Calculated properties

- cubic gallium(III) arsenide, complex formed by zinc substituting for gallium and an arsenic monovacancy (Zn_{Ga}–V_{As}), charge +1, spin 1/2, about Cs symmetry, nucleus: As with 4 Ga at 2.45 to 2.47 Å, 2.46 Å from the atom with the most spin, mean of 2 alike: HSE (remark: this charge is never the stable one; the isotropic part lacks core polarization; in a test radical the isotropic part was over 25% off the all-electron value) ⁷⁵As hyperfine principal component A1 (ordered by increasing magnitude) 16.8 MHz, arsenic-75 hyperfine tensor eigenvalue with the middle absolute value 20.1 MHz, arsenic-75 hyperfine tensor eigenvalue with the largest absolute value 56.1 MHz
- elemental silicon-I, complex formed by substitutional arsenic and substitutional selenium (As_{Si}–Se_{Si}), charge 0, spin 1/2, about C3v symmetry, nucleus: As with 3 Si at 2.38 Å, part of the defect, 4.05 Å from the atom with the most spin: HSE (remark: probably depends on the cell's size; rough, as it's sensitive to the k-mesh; the isotropic part lacks core polarization; in a test radical the isotropic part was over 25% off the all-electron value) ⁷⁵As hyperfine principal component A1 (ordered by increasing magnitude) 69.0 MHz, arsenic-75 hyperfine tensor eigenvalue with the middle absolute value 69.0 MHz, arsenic-75 hyperfine tensor eigenvalue with the largest absolute value 70.8 MHz